{"compound": "Ta2GaC MAX phase", "space_group": "P63/mmc", "method": "DFT-r2SCAN", "lowest plasma frequency of any direction [eV]": 2.81, "highest plasma frequency of any direction [eV]": 5.76, "plasma frequency along a [eV]": 5.76, "plasma frequency along b [eV]": 5.76, "plasma frequency along c [eV]": 2.81, "root-mean-square Fermi velocity [10⁵ m/s]": 5.92}
{"compound": "Ti2CS", "space_group": "P63/mmc", "method": "DFT-r2SCAN", "lowest plasma frequency of any direction [eV]": 2.43, "highest plasma frequency of any direction [eV]": 2.85, "plasma frequency along a [eV]": 2.85, "plasma frequency along b [eV]": 2.85, "plasma frequency along c [eV]": 2.43, "root-mean-square Fermi velocity [10⁵ m/s]": 3.89}
{"compound": "Lu2C", "space_group": "R-3m", "method": "DFT-r2SCAN", "lowest plasma frequency of any direction [eV]": 1.30, "highest plasma frequency of any direction [eV]": 2.97, "plasma frequency along a [eV]": 2.97, "plasma frequency along b [eV]": 2.97, "plasma frequency along c [eV]": 1.30, "root-mean-square Fermi velocity [10⁵ m/s]": 3.43}
{"compound": "GeSb3Se6", "space_group": "R3", "method": "DFT-r2SCAN", "lowest plasma frequency of any direction [eV]": 1.12, "highest plasma frequency of any direction [eV]": 1.79, "plasma frequency along a [eV]": 1.79, "plasma frequency along b [eV]": 1.79, "plasma frequency along c [eV]": 1.12, "root-mean-square Fermi velocity [10⁵ m/s]": 3.05}